With harmonic transition-state theory on optB88-vdW//rev-vdW-DF2, we obtain for the reaction MoH2Cp2* → MoH2(Cp)* + (Cp)* on Mo(321) (remark: the same calculation in rev-vdW-DF2 missed its lab check on barriers; the saddle has no imaginary mode on a rigid slab; it probably has a faster way to split) a log10 of the forward rate constant in s⁻¹ (200 °C) of 12.8, a log10 of the forward rate constant in s⁻¹ (300 °C) of 12.8, a log10 of the forward rate constant in s⁻¹ (400 °C) of 12.7, a log10 of the backward rate constant in s⁻¹ (300 °C, per site at unit coverages) of -0.6 and a log10 of the reaction probability per collision from the gas (300 °C) of 0.0.
With harmonic transition-state theory on RPBE//rev-vdW-DF2, we obtain for the reaction CH2CHCHC* → CHCHCHC* + H* on Ru(0001) a log10 of the forward rate constant in s⁻¹ (200 °C) of 9.5, a log10 of the forward rate constant in s⁻¹ (300 °C) of 10.1, a log10 of the forward rate constant in s⁻¹ (400 °C) of 10.5 and a log10 of the backward rate constant in s⁻¹ (300 °C, per site at unit coverages) of 6.4.
With harmonic transition-state theory on rev-vdW-DF2, we obtain for the reaction Rh(acac)(cod)* → Rh(CH3C(O)CHC(CH2)O)(cod)* + H* on Rh(211) (acac: acetylacetonate, cod: 1,5-cyclooctadiene) (remark: this method missed its lab check on barriers) a log10 of the forward rate constant in s⁻¹ (200 °C) of 8.6, a log10 of the forward rate constant in s⁻¹ (300 °C) of 9.3, a log10 of the forward rate constant in s⁻¹ (400 °C) of 9.8, a log10 of the backward rate constant in s⁻¹ (300 °C, per site at unit coverages) of -1.5 and a log10 of the reaction probability per collision from the gas (300 °C) of 0.0.
With harmonic transition-state theory on RPBE//rev-vdW-DF2, we obtain for the elementary step CH2C(CH2)O* + * → CH2C(CH)O* + H* on Cu(111) a log10 of the forward rate constant in s⁻¹ (200 °C) of -4.6, a log10 of the forward rate constant in s⁻¹ (300 °C) of -1.5, a log10 of the forward rate constant in s⁻¹ (400 °C) of 0.6 and a log10 of the backward rate constant in s⁻¹ (300 °C, per site at unit coverages) of 7.8.
Calculations on the reaction SiHF2* → SiHF* + F* on Ni/Si-terminated NiSi(111) with harmonic transition-state theory on r²SCAN+rVV10//rev-vdW-DF2 (remark: the same calculation in rev-vdW-DF2 missed its lab check on barriers; the saddle has no imaginary mode on a rigid slab) yield a log10 of the forward rate constant in s⁻¹ (200 °C) of 7.0, a log10 of the forward rate constant in s⁻¹ (300 °C) of 7.9, a log10 of the forward rate constant in s⁻¹ (400 °C) of 8.5 and a log10 of the backward rate constant in s⁻¹ (300 °C, per site at unit coverages) of 4.0.
Calculations on the reaction acac* + H2O* → Hacac* + OH* on Ir(111) (Hacac: acetylacetone (enol), acac: acetylacetonate) with harmonic transition-state theory on rev-vdW-DF2 (remark: this method missed its lab check on barriers) yield a log10 of the forward rate constant in s⁻¹ (200 °C, per site at unit coverages) of 8.0, a log10 of the forward rate constant in s⁻¹ (300 °C, per site at unit coverages) of 8.7 and a log10 of the forward rate constant in s⁻¹ (400 °C, per site at unit coverages) of 9.2.